Hf4Si6Ta5Ti in P3, trigonal by PBEsol -> volume 16.5 Å3/atom